{"compound": "a free-standing (111) film of 3 cation layers cut from monoclinic (P21/c) ZrO2", "system": "with 4 × (O replaced by 2 F) on each face per 49 Å² cell", "method": "LDA on r²SCAN+rVV10 geometries", "remark": "not checked against measurements", "specific surface energy (mean of both faces, relative to the crystal and free HF and H2O at 0 K) [J/m²]": -0.9, "relative energy ΔE with the bulk m-phase (P21/c) and isolated HF and H2O at 0 K as reference states [meV per cation]": -460.9, "energy of the exchange reaction between the bare film and HF, evolving H2O, per O replaced by 2 F (negative if exothermic) [eV]": -1.849, "vacuum-level difference ΔE_vac between the two sides (absolute value) [eV]": 0.00}
{"compound": "a free-standing (-101) film of 8 cation layers cut from monoclinic (P21/c) Hf0.5Zr0.5O2", "system": "Hf and Zr in alternate planes, with 4 H2O taken up on each face per 35 Å² cell", "method": "r²SCAN+rVV10", "remark": "this method missed its lab check", "specific surface energy (mean of both faces, relative to the crystal and free H2O at 0 K) [J/m²]": -0.6, "reaction energy per H2O taken up by the bare film (negative if exothermic) [eV]": -1.288}
{"compound": "a free-standing (110) film of 3 cation layers cut from polar orthorhombic (Pmn21) HfO2", "system": "indexed on a 3.4 × 5.1 × 3.8 Å cell, bare", "method": "r²SCAN on r²SCAN+rVV10 geometries", "remark": "not checked against measurements", "specific surface energy (mean of both faces) [J/m²]": 1.4, "ΔE vs. bulk monoclinic (P21/c) [meV per cation]": 811.1, "polymorph energy of the bulk from which the slab was cut, measured from the monoclinic (P21/c) bulk [meV per cation]": 125.0, "vacuum-level difference ΔE_vac between the two sides (absolute value) [eV]": 0.00}